Compound & Symmetry & System & Method & Remark & Heat of formation [eV per atom] \\
\hline
Hf3Zr3MnInBi & P3, No. 143 & 2 + 2 superlattice & r2SCAN & - & -0.2 \\
NbMo2Al & P4/mmm, No. 123 & - & mBEEF & doubtful: it includes the strain energy of another functional's geometry & -0.1 \\
MnP-type NiGe & - & - & vdW-DF & doubtful: it includes the strain energy of another functional's geometry & -0.1 \\
RuNi & P4/nmm, No. 129 & - & RPA@PBEsol & doubtful: it includes the strain energy of another functional's geometry & 0.1 \\
HfZrTi2Se2Te6 & Pm, No. 6 & 2 + 2 superlattice & HSE06+D3(BJ) & doubtful: it includes the strain energy of another functional's geometry & -1.0 \\
BaSrAu2P2 & Pmm2, No. 25 & 2 + 2 superlattice & r2SCAN+SOC & doubtful: it includes the strain energy of another functional's geometry & -1.0 \\
ordered In2Te0.5S0.5 & Cm, No. 8 & 1 + 1 superlattice & MS-PBEl & doubtful: it includes the strain energy of another functional's geometry & -0.2 \\
CoIr2PdSi2Ge2 & Pm, No. 6 & 1 + 1 superlattice & r2SCAN & - & -0.5 \\
TaMoRhCu5 & Amm2, No. 38 & 1 + 1 superlattice & r2SCAN & - & 0.1 \\
AlGaTe3 & Imm2, No. 44 & 1 + 1 superlattice & r2SCAN & - & -0.5 \\
Nb2Fe & I4/mmm, No. 139 & - & r2SCAN & - & 0.1 \\
Sc2TaNbN4 & R3m, No. 160 & 1 + 1 superlattice & vdW-DF3-opt1 & doubtful: it includes the strain energy of another functional's geometry & -1.9 \\
Cu3In & I4/mmm & - & PBEsol & - & 0.0 \\
MgZnSn2Sb4 & P2221 & 2 + 2 superlattice & SevenNet-0 (machine-learned potential) & - & -0.1 \\
Sc2MnFeCoAl & P2/m, No. 10 & 2 + 2 superlattice & PBEsol & - & -0.3 \\
Sc2C & Fd-3m & - & PET-MAD-S 1.6 (machine-learned potential) & - & -0.6 \\